DFT results

formula  symmetry  case  method  remark  average electron effective mass [m_e]
Sb2STe2  P2/m  -  r2SCAN+D3(BJ)  doubtful: the gap is so narrow that the bands may be inverted  0.19
LuInI6  C2  2D sheet, 2L  HSE06+D3  doubtful  0.77